P21/c ZrO2(11-1) on Fm-3m K2PtCl6(100) by r2SCAN+rVV10 with HSE06 band edges => E_v(ZrO₂) - E_v(K₂PtCl₆) 0.79 eV, E_c(ZrO₂) - E_c(K₂PtCl₆) 3.06 eV
orthorhombic BaNb₂O₆(010) grown on cubic Bi₂Sn₂O₇(110) by r2SCAN+rVV10 with HSE06 band edges => E_v(BaNb₂O₆) - E_v(Bi₂Sn₂O₇) -1.01 eV
hexagonal Si₃N₄(101̄0) grown on cubic LiBr(100) by r2SCAN+rVV10 with HSE06 band edges => E_v(Si₃N₄) - E_v(LiBr) 1.17 eV, E_c(Si₃N₄) - E_c(LiBr) 0.82 eV
I-42d AgGaTe2(110) on P-4m2 CdZnTe2(112) [zincblende (110)], fit 2 by r2SCAN+rVV10 with HSE06 band edges (remark: not checked against measurements) => E_v(AgGaTe₂) - E_v(CdZnTe₂) 0.20 eV, E_c(AgGaTe₂) - E_c(CdZnTe₂) -0.27 eV
P63/mmc WSe2(0001) on R3m KNO3(11-20) by r2SCAN+rVV10 with HSE06 band edges => E_v(WSe₂) - E_v(KNO₃) 2.82 eV, E_c(WSe₂) - E_c(KNO₃) -0.82 eV
Pm-3m LaAlO3(110) on Pnma CaSnO3(010) by r2SCAN+rVV10 with HSE06 band edges => E_v(LaAlO₃) - E_v(CaSnO₃) 0.28 eV, E_c(LaAlO₃) - E_c(CaSnO₃) 0.94 eV
zinc-blende BeTe(110) grown on tetragonal ZnSnAs₂(110), fit 4 by r2SCAN+rVV10 (remark: this method missed its lab check) => E_v(BeTe) - E_v(ZnSnAs₂) -0.46 eV, E_c(BeTe) - E_c(ZnSnAs₂) 1.29 eV
Pm-3m SrZrO3(110) on P-4m2 AlGaAs2(100) [zincblende (110)] by r2SCAN+rVV10 with HSE06 band edges => E_v(SrZrO₃) - E_v(AlGaAs₂) -3.14 eV, E_c(SrZrO₃) - E_c(AlGaAs₂) -0.04 eV
cubic Rb₂O(110) grown on cubic GaP(110) by r2SCAN+rVV10 with HSE06 band edges => E_v(Rb₂O) - E_v(GaP) 0.73 eV, E_c(Rb₂O) - E_c(GaP) 1.27 eV
monoclinic PbTi₃O₇(100) grown on orthorhombic Ta₃N₅(001) by r2SCAN+rVV10 with HSE06 band edges => E_v(PbTi₃O₇) - E_v(Ta₃N₅) -1.85 eV, E_c(PbTi₃O₇) - E_c(Ta₃N₅) -0.80 eV
tetragonal SnO₂(100) grown on tetragonal AlInP₂(112) [zincblende (110)] by r2SCAN+rVV10 with HSE06 band edges => E_v(SnO₂) - E_v(AlInP₂) -2.84 eV, E_c(SnO₂) - E_c(AlInP₂) -2.18 eV
cubic CsBr(100) grown on kesterite Cu₂ZnGeTe₄(001) by r2SCAN+rVV10 with HSE06 band edges => E_v(CsBr) - E_v(Cu₂ZnGeTe₄) -0.31 eV, E_c(CsBr) - E_c(Cu₂ZnGeTe₄) 4.87 eV
C2/c Y2MoO6(100) on F-43m BN(110) by r2SCAN+rVV10 with HSE06 band edges => E_v(Y₂MoO₆) - E_v(BN) -1.40 eV, E_c(Y₂MoO₆) - E_c(BN) -3.87 eV
Cc Cu2GeS3(010) on C2/m As2Te3(001) by r2SCAN+rVV10 with HSE06 band edges => E_v(Cu₂GeS₃) - E_v(As₂Te₃) -0.41 eV, E_c(Cu₂GeS₃) - E_c(As₂Te₃) 0.16 eV
spinel ZnAl₂S₄(110) grown on cuprite Cu₂O(110) by r2SCAN+rVV10 with HSE06 band edges => E_v(ZnAl₂S₄) - E_v(Cu₂O) -1.34 eV, E_c(ZnAl₂S₄) - E_c(Cu₂O) 0.12 eV
hexagonal ZnO(112̄0) grown on tetragonal AlInP₂(112) [zincblende (110)] by r2SCAN+rVV10 with HSE06 band edges => E_v(ZnO) - E_v(AlInP₂) -1.31 eV, E_c(ZnO) - E_c(AlInP₂) -0.97 eV
orthorhombic Na₂PtO₂(001) grown on chalcopyrite CuInTe₂(110) by r2SCAN+rVV10 with HSE06 band edges => E_v(Na₂PtO₂) - E_v(CuInTe₂) -0.44 eV, E_c(Na₂PtO₂) - E_c(CuInTe₂) 1.92 eV
tetragonal TeO₂(110) grown on monoclinic Ta₂O₅(111) by r2SCAN+rVV10 with HSE06 band edges => E_v(TeO₂) - E_v(Ta₂O₅) 0.48 eV, E_c(TeO₂) - E_c(Ta₂O₅) -0.08 eV
cubic BP(110) grown on tetragonal SnO(001) by r2SCAN+rVV10 with HSE06 band edges => E_v(BP) - E_v(SnO) -0.07 eV, E_c(BP) - E_c(SnO) 1.64 eV
tetragonal Si₃Ge(110) [diamond structure (100)] grown on tetragonal ZnSiAs₂(100), fit 2 by r2SCAN+rVV10 with dielectric-dependent hybrid r2SCAN band edges (remark: not checked against measurements) => E_v(Si₃Ge) - E_v(ZnSiAs₂) 0.00 eV, E_c(Si₃Ge) - E_c(ZnSiAs₂) -0.97 eV
hexagonal Ba₄Ta₂O₉(0001) grown on α-GaGeTe(0001) by r2SCAN+rVV10 with HSE06 band edges => E_v(Ba₄Ta₂O₉) - E_v(GaGeTe) -0.19 eV, E_c(Ba₄Ta₂O₉) - E_c(GaGeTe) 4.61 eV
P63/m Si3N4(0001) on Fd-3m C(111) by r2SCAN+rVV10 with HSE06 band edges => E_v(Si₃N₄) - E_v(C) -1.44 eV, E_c(Si₃N₄) - E_c(C) -0.96 eV; vs experiment: the interface of C with Si3N4: valence band offset 2.7 eV (C's edge is the higher, film, C is epitaxial graphene on 6H-SiC, XPS)
tetragonal CaO₂(001) grown on cubic K₂SnCl₆(100) by r2SCAN+rVV10 with HSE06 band edges => E_v(CaO₂) - E_v(K₂SnCl₆) 0.64 eV, E_c(CaO₂) - E_c(K₂SnCl₆) 2.06 eV
hexagonal MoTe₂(0001) grown on tetragonal Ba₄As₂O(001) by r2SCAN+rVV10 with HSE06 band edges => E_v(MoTe₂) - E_v(Ba₄As₂O) -0.69 eV, E_c(MoTe₂) - E_c(Ba₄As₂O) -0.61 eV